Simulation summary

MgYPdAu in F-43m, cubic, (110) facet, 11.9 Å film | r²SCAN+SOC | N(E) within ~0.2 eV of E_F 0.563 states/eV per atom
CaCo4As2 in P42/mnm, tetragonal, (100) facet, 14.4 Å film | DFT (PBEsol) | N(E) within ~0.2 eV of E_F 1.051 states/eV per atom | spin polarization near the Fermi level -11.12 % | maximum local spin moment 1.358 μB
Au2Ni3Sn2 in R-3m, (0001) surface, 13.5 Å film | hybrid DFT (HSE06) | N(E) within ~0.2 eV of E_F 0.328 states/eV per atom
Ag2In3 in P4/mbm | hybrid DFT (HSE06) (remark: doubtful) | N(E) within ~0.2 eV of E_F 0.307 states/eV per atom
HfV2WN2 in P4mm, (110) surface, 4.3 Å film | DFT (PBEsol) | N(E) within ~0.2 eV of E_F 0.967 states/eV per atom
ordered W0.4Mo0.6, (110)-oriented slab, about 9 Å thick, with Co for the outermost Mo | DFT (r2SCAN) | N(E) within ~0.2 eV of E_F 0.822 states/eV per atom | spin polarization near the Fermi level -8.60 % | maximum local spin moment 1.872 μB
Rh5Zn4Si in P4/mmm, tetragonal, (101) facet, 8.7 Å film | hybrid DFT (HSE06) | N(E) within ~0.2 eV of E_F 0.337 states/eV per atom
TiNb in P4/mmm, tetragonal | SOGGA | N(E) within ~0.2 eV of E_F 1.555 states/eV per atom | mean Fermi speed 4.126 10⁵ m/s
Ir2AuZn3 in P4/mmm, (110) surface, 4.4 Å film | WC | N(E) within ~0.2 eV of E_F 1.111 states/eV per atom
BaIr2Sn2 in Fddd, (010) surface, 5.8 Å film | hybrid DFT (HSE06) | N(E) within ~0.2 eV of E_F 0.459 states/eV per atom
Ti2CoGa3 in P63/mmc, hexagonal, (10-10) facet, 8.7 Å film | hybrid DFT (HSE06) | N(E) within ~0.2 eV of E_F 0.264 states/eV per atom | spin polarization near the Fermi level 19.88 % | maximum local spin moment 1.631 μB
NbPd3Zn2 in P4/mmm, tetragonal, (110) facet, 4.0 Å film | optPBE-vdW | N(E) within ~0.2 eV of E_F 0.798 states/eV per atom
MnPd4 in I4/m, (001) surface, 7.8 Å film | hybrid DFT (HSE06) (remark: not the ground state) | N(E) within ~0.2 eV of E_F 0.330 states/eV per atom | spin polarization near the Fermi level -23.74 % | maximum local spin moment 4.536 μB
Zr3VIn2C2 in P3m1, trigonal, (11-20) facet, 6.5 Å film | DFT (PBEsol) | N(E) within ~0.2 eV of E_F 0.726 states/eV per atom
In5Ge, (010)-oriented slab, about 8 Å thick, with Ga for the outermost In | SG4 (remark: doubtful) | N(E) within ~0.2 eV of E_F 0.418 states/eV per atom
RuPtZnAl in F-43m, (110) surface, 8.5 Å film | r²SCAN+SOC (remark: doubtful) | N(E) within ~0.2 eV of E_F 0.586 states/eV per atom
BaSr2Pd in Cmcm, orthorhombic, (001) facet, 15.5 Å film | DFT (r2SCAN) | N(E) within ~0.2 eV of E_F 0.703 states/eV per atom
UCu2Si2 in I4/mmm, (100) surface, 7.8 Å film | DFT (LDA) | N(E) within ~0.2 eV of E_F 1.798 states/eV per atom | spin polarization near the Fermi level 65.94 %
ZrAuCu in I4mm, tetragonal, (100) facet, 8.5 Å film | DFT (r2SCAN) | N(E) within ~0.2 eV of E_F 0.628 states/eV per atom
HfSbTe4 in C2/m, monoclinic | r²SCAN+D3(BJ) | N(E) within ~0.2 eV of E_F 0.419 states/eV per atom
In5Se in Cm, monoclinic, (010) facet, 3.8 Å film | DFT (PBEsol) (remark: doubtful: the cells may differ in a second way, such as a distortion that only some of them made, so their differences needn't come from the stated change) | N(E) within ~0.2 eV of E_F 0.620 states/eV per atom
Hf6InN in R-3, rhombohedral, (11-20) facet, 4.2 Å film | optB88-vdW | N(E) within ~0.2 eV of E_F 1.128 states/eV per atom
LaCuGa in P-62m, hexagonal, (10-10) facet, 12.2 Å film | hybrid DFT (HSE06) | N(E) within ~0.2 eV of E_F 0.589 states/eV per atom
LaY4Al5 in P4/mmm, tetragonal | DFT (PBEsol) | N(E) within ~0.2 eV of E_F 0.362 states/eV per atom | arithmetic mean of the Voigt and Reuss shear moduli 38.02 GPa | Hill-averaged Young's modulus 95.39 GPa | elastic stiffness c11 86.42 GPa | elastic stiffness c12 52.65 GPa | elastic stiffness c13 54.84 GPa
Hf5Se4 in I4/m, tetragonal, (110) facet, 7.3 Å film | DFT (PBEsol) (remark: doubtful) | N(E) within ~0.2 eV of E_F 0.321 states/eV per atom
Mg2Zn3Ga4 in Fmmm, orthorhombic | hybrid DFT (HSE06) | N(E) within ~0.2 eV of E_F 0.308 states/eV per atom
MgYPt2 in Fm-3m | hybrid DFT (HSE06) | N(E) within ~0.2 eV of E_F 0.408 states/eV per atom | mean Fermi speed 8.971 10⁵ m/s
Mg2YAu in Cmcm, orthorhombic | optB86b-vdW | N(E) within ~0.2 eV of E_F 0.636 states/eV per atom
Mg4Y3Cu2, (001) film, about 8 Å thick (on the ordered crystal's own axes), with La for the outermost Y | BEEF-vdW (remark: doubtful) | N(E) within ~0.2 eV of E_F 0.776 states/eV per atom
TiMo4S8Se2 in Cm, monoclinic, two-dimensional structure, 2 layers | DFT (LDA) | N(E) within ~0.2 eV of E_F 0.308 states/eV per atom
Sr2Sb2Te, (101)-oriented slab, about 12 Å thick (on the ordered crystal's own axes), with Nb for the outermost Sb | DFT (PBEsol) | N(E) within ~0.2 eV of E_F 1.238 states/eV per atom
La8AuZn2 in C2/m, monoclinic, (010) facet, 7.8 Å film | r²SCAN+D3(BJ) | N(E) within ~0.2 eV of E_F 1.237 states/eV per atom